{"formula": "the gas-phase ligand exchange SiHCl(CH3)2 + AlH3 → SiH2ClCH3 + AlH2(CH3)", "xc": "transition-state theory with Eckart tunneling on r2SCAN-D4//ωB97X-D3(BJ)", "remark": "not checked against measurements", "common logarithm of the high-pressure limiting rate coefficient in cm³ molecule⁻¹ s⁻¹ at 100 °C": -23.7, "common logarithm of the high-pressure limiting rate coefficient in cm³ molecule⁻¹ s⁻¹ at 200 °C": -21.7, "common logarithm of the high-pressure limiting rate coefficient in cm³ molecule⁻¹ s⁻¹ at 300 °C": -20.4, "common logarithm of the high-pressure limiting rate coefficient in cm³ molecule⁻¹ s⁻¹ at 400 °C": -19.4}
{"formula": "the gas-phase protolysis Rh(CH2CHCHCH2)Cp + HI → Rh(CH2CHCHCH2)I + CpH", "xc": "transition-state theory with Eckart tunneling on ωB97M-V//ωB97X-D3(BJ)", "remark": "this method missed its lab check on rates", "common logarithm of the high-pressure limiting rate coefficient in cm³ molecule⁻¹ s⁻¹ at 100 °C": -23.9, "common logarithm of the high-pressure limiting rate coefficient in cm³ molecule⁻¹ s⁻¹ at 200 °C": -21.8, "common logarithm of the high-pressure limiting rate coefficient in cm³ molecule⁻¹ s⁻¹ at 300 °C": -20.4, "common logarithm of the high-pressure limiting rate coefficient in cm³ molecule⁻¹ s⁻¹ at 400 °C": -19.4}
{"formula": "the gas-phase protolysis Ir(cod)Cp + N2H4 → Ir(NH2NH)(cod) + CpH", "case": "cod: 1,5-cyclooctadiene", "xc": "transition-state theory with Eckart tunneling on ωB97M-V//ωB97X-D3(BJ)", "remark": "this method missed its lab check on rates", "common logarithm of the high-pressure limiting rate coefficient in cm³ molecule⁻¹ s⁻¹ at 100 °C": -34.9, "common logarithm of the high-pressure limiting rate coefficient in cm³ molecule⁻¹ s⁻¹ at 200 °C": -30.7, "common logarithm of the high-pressure limiting rate coefficient in cm³ molecule⁻¹ s⁻¹ at 300 °C": -27.9, "common logarithm of the high-pressure limiting rate coefficient in cm³ molecule⁻¹ s⁻¹ at 400 °C": -25.9}
{"formula": "gas-phase insertion reaction of SiF₂ with HfF₄ giving Hf(SiF₃)F₃", "xc": "transition-state theory with Eckart tunneling on ωB97M-V//ωB97X-D3(BJ)", "remark": "this method missed its lab check on rates; a lower saddle may exist; part of the path wasn't followed, so the barrier may be higher; a far lower saddle may exist; overstated, as the saddle lies below the reactants; may be far slower at low pressure; another path may be far faster", "common logarithm of the high-pressure limiting rate coefficient in cm³ molecule⁻¹ s⁻¹ at 100 °C": -12.9, "common logarithm of the high-pressure limiting rate coefficient in cm³ molecule⁻¹ s⁻¹ at 200 °C": -13.0, "common logarithm of the high-pressure limiting rate coefficient in cm³ molecule⁻¹ s⁻¹ at 300 °C": -13.1, "common logarithm of the high-pressure limiting rate coefficient in cm³ molecule⁻¹ s⁻¹ at 400 °C": -13.1}
{"formula": "addition reaction MoOCl₄ + HCOOH → Mo(HCOO)(OH)Cl₄ in the gas phase", "xc": "transition-state theory with Eckart tunneling on ωB97M-V//ωB97X-D3(BJ)", "remark": "not checked against measurements; may be far slower at low pressure", "common logarithm of the high-pressure limiting rate coefficient in cm³ molecule⁻¹ s⁻¹ at 100 °C": -29.9, "common logarithm of the high-pressure limiting rate coefficient in cm³ molecule⁻¹ s⁻¹ at 200 °C": -26.6, "common logarithm of the high-pressure limiting rate coefficient in cm³ molecule⁻¹ s⁻¹ at 300 °C": -24.5, "common logarithm of the high-pressure limiting rate coefficient in cm³ molecule⁻¹ s⁻¹ at 400 °C": -22.9}
{"formula": "gas-phase protonolysis Al(CH₃CH(CH₃)O)(CH₃)₂ + CH₃OH → Al(CH₃CH(CH₃)O)(CH₃O)(CH₃) + CH₄", "xc": "transition-state theory with Eckart tunneling on ωB97M-V//ωB97X-D3(BJ)", "remark": "this method missed its lab check on rates; overstated, as the saddle lies below the reactants", "common logarithm of the high-pressure limiting rate coefficient in cm³ molecule⁻¹ s⁻¹ at 100 °C": -13.8, "common logarithm of the high-pressure limiting rate coefficient in cm³ molecule⁻¹ s⁻¹ at 200 °C": -14.1, "common logarithm of the high-pressure limiting rate coefficient in cm³ molecule⁻¹ s⁻¹ at 300 °C": -14.3, "common logarithm of the high-pressure limiting rate coefficient in cm³ molecule⁻¹ s⁻¹ at 400 °C": -14.4}
{"formula": "gas-phase protolysis PtH(CH3)2Cp + H2 → PtH2(CH3)Cp + CH4", "xc": "transition-state theory with Eckart tunneling on ωB97M-V//ωB97X-D3(BJ)", "remark": "this method missed its lab check on rates; part of the path wasn't followed, so the barrier may be higher", "common logarithm of the high-pressure limiting rate coefficient in cm³ molecule⁻¹ s⁻¹ at 100 °C": -39.7, "common logarithm of the high-pressure limiting rate coefficient in cm³ molecule⁻¹ s⁻¹ at 200 °C": -33.9, "common logarithm of the high-pressure limiting rate coefficient in cm³ molecule⁻¹ s⁻¹ at 300 °C": -30.0, "common logarithm of the high-pressure limiting rate coefficient in cm³ molecule⁻¹ s⁻¹ at 400 °C": -27.4}
{"formula": "gas-phase silylation Ir(Me-amd)(CO)2 + Si2H6 → Ir(SiH3)(CO)2 + SiH3N(C(CH3)(NCH3))(CH3)", "case": "Me-amd: N,N'-dimethylacetamidinate", "xc": "transition-state theory with Eckart tunneling on PBE0-D3(BJ)//ωB97X-D3(BJ)", "remark": "not checked against measurements", "common logarithm of the high-pressure limiting rate coefficient in cm³ molecule⁻¹ s⁻¹ at 100 °C": -20.5, "common logarithm of the high-pressure limiting rate coefficient in cm³ molecule⁻¹ s⁻¹ at 200 °C": -19.4, "common logarithm of the high-pressure limiting rate coefficient in cm³ molecule⁻¹ s⁻¹ at 300 °C": -18.6, "common logarithm of the high-pressure limiting rate coefficient in cm³ molecule⁻¹ s⁻¹ at 400 °C": -18.1}